DFT results

1. In2AlP3 (Imm2): PBEsol average electron effective mass 0.11 m0
2. Al2YScN4 (R3m, #160): RPBE average electron effective mass 0.34 m0
3. ordered Mg0.75Zn0.25F2 (Immm, #71): PBE+D3(BJ) average electron effective mass 0.52 m0
4. alpha-AlH3, external pressure of 10 GPa: revPBE+D3(BJ) average electron effective mass 0.35 m0
5. La2O2Se (P-3m1), +2.25% uniaxial strain along [0001], other dimensions held: PBEsol (remark: doubtful) average electron effective mass 0.81 m0
6. YTaS4 (P2/c): PBEsol average electron effective mass 1.29 m0
7. 3C-SiC, +0.5% isotropic strain within the (001) plane: PBE+D3(BJ) (remark: doubtful: the result may have an error that comes from the set-up or the analysis) average electron effective mass 0.29 m0; vs experimental value: unstrained SiC (zincblende, F-43m): electron mass 0.31 m_e
8. AlGa2P2As (I-4m2, #119): LDA (remark: doubtful) average electron effective mass 0.13 m0